DFT results

AlB2-type ScB2 (P6/mmm) | HSE12 | electronic density of states near the Fermi level (within about 0.4 eV): 0.205 states/eV per atom
YTe₂ (P4/nmm), neutral tellurium monovacancy (VTe) (5-fold site), 24-site supercell | vdW-DF-C09 | electronic density of states near the Fermi level (within about 0.4 eV): 0.368 states/eV per atom